First-principles data

Hf2ZrNi2Pd2As4 [#42] by B1WC → calculated VBM–CBM gap 0.83 eV